LiIn2AlCl6 (Fm-3m)
functional: r²SCAN+rVV10
ΔE_f: -1.56 eV atom⁻¹